Q: What does vdW-DF-C09 give for TaRh<sub>2</sub> (Cmcm, No. 63) (at the lattice parameters of TaPt<sub>2</sub>)?
A: The density of states within about 0.2 eV of the Fermi level is 0.982 states/eV per atom.

Task: estimate the GLLB-SC result for Zn<sub>2</sub>Cd<sub>4</sub>Te<sub>5</sub>Se (Cm, No. 8).
Answer: electron effective mass 0.09 m_e